SevenNet-l3i5 (machine-learned potential) predicts that a neutral V_In center (next to 3 As and 1 P) in Ga₂In₂PAs₃ [Pm] (32-atom cell, from the pure elements) has an E_f of 1.96 eV.
HSE predicts that a neutral Fᵢ center in GaB₄P₅ [Imm2] (30-atom cell, from the pure elements) (remark: doubtful: it includes the strain energy of another functional's geometry) has an E_f of 0.84 eV.
HSE06+D3(BJ) gives a neutral V_Br center (next to 1 Ca and 2 Hg) in HgCa₂Br₆ [C2/m] (27-atom cell, from the pure elements) (remark: doubtful: it includes the strain energy of another functional's geometry) an E_f of 3.13 eV.
HSE predicts that a neutral Al_Ni center in AlNiTi₂ [I4/mmm] (32-atom cell, from the pure elements) (remark: doubtful: it includes the strain energy of another functional's geometry) has an E_f of 0.77 eV.
r²SCAN gives a neutral Co vacancy (site 2 of 3) in Co5PtAl6 [Cmmm] (36-atom cell, from the pure elements) (remark: doubtful) an E_f of 1.33 eV.
SevenNet-l3i5 (machine-learned potential) predicts that a neutral Cu vacancy in TiRhCu2 [P4/mmm] (32-atom cell, from the pure elements) has an E_f of 0.84 eV.
DFT-LDA gives a neutral V_Cl center (4-fold site) in MgKCl₃ [P4/mbm] (40-atom cell, from the pure elements) (remark: doubtful: it includes the strain energy of another functional's geometry) an E_f of 5.06 eV.
r²SCAN+SOC predicts that a neutral Bᵢ center in Al₅Ag [P3m1] (48-atom cell, Al-rich) (remark: doubtful: it includes the strain energy of another functional's geometry) has an E_f of 1.05 eV.
r²SCAN gives a neutral V_P center in Ni₂CeP₂ [I4/mmm] (25-atom cell, from the pure elements) an E_f of 2.56 eV.
GGA-PBEsol predicts that a neutral Ga-on-Cu antisite (8-fold site) in LaCu3Ga4 [P4/mmm] (32-atom cell, from the pure elements) (remark: doubtful) has an E_f of 0.46 eV.
r²SCAN gives a neutral V_Pb center (site 2 of 3) in SnPb₃SSe₃ [R3m] (32-atom cell, from the pure elements) an E_f of 1.60 eV.
DFT-LDA gives a neutral N vacancy in Ca3TlN [Pm-3m] (40-atom cell, from the pure elements) (remark: doubtful: it includes the strain energy of another functional's geometry) an E_f of 1.74 eV.
PET-MAD-S 1.6 (machine-learned potential) predicts that a neutral V_Zr center (site 2 of 2) in Zr₃MgN [Pmmm] (30-atom cell, from the pure elements) has an E_f of 2.92 eV.
GGA-PBEsol predicts that a neutral V_Sb center in PdRh₂Sb [I4/mmm] (32-atom cell, from the pure elements) has an E_f of 3.94 eV.
GGA-PBEsol predicts that a neutral Mg-on-Ga antisite (site 2 of 2) in Mg2Ga [P31m] (54-atom cell, Ga-rich) has an E_f of 0.91 eV.
r²SCAN gives a neutral Fe_Ni center in Ni₂PtFe [P4/mmm] (32-atom cell, from the pure elements) an E_f of 0.05 eV.